Calculated properties

DD-PBE0 gives H interstitial in amorphous Ga-Zn-O (Ga:Zn = 1:2) (realization no. 6 of the 156-atom cell) (remark: a learned potential made the glass; the activation energy is too high, to judge by measurements) a macroscopic migration barrier, highest saddle on the easiest long-range path minus deepest-site energy, q = +1 of 1.24 eV.

HSE06 hybrid DFT predicts that interstitial hydrogen in amorphous indium tungsten zinc oxide (In:W:Zn = 3:1:2) (realization no. 2 of the 155-atom cell) (remark: a learned potential made the glass; the activation energy is too high, to judge by measurements on In-Ga-Zn oxides) has a macroscopic migration barrier, highest saddle on the easiest long-range path minus deepest-site energy, q = +1 of 1.13 eV.

HSE06 (relaxed in HSE06) gives H interstitial in amorphous In-Mg-O (In:Mg = 5:1) (realization no. 5 of the 145-atom cell) (remark: a learned potential made the glass; the activation energy is too high, to judge by measurements on In-Ga-Zn oxides) a macroscopic migration barrier, highest saddle on the easiest long-range path minus deepest-site energy, q = +1 of 0.99 eV.

HSE06 (relaxed in HSE06) predicts that interstitial H in amorphous In-Sn oxide (In:Sn = 9:1) (153-atom sample no. 4) (remark: a learned potential made the glass; the activation energy is too high, to judge by measurements on In-Ga-Zn oxides) has a macroscopic migration barrier, highest saddle on the easiest long-range path minus deepest-site energy, q = +1 of 1.14 eV.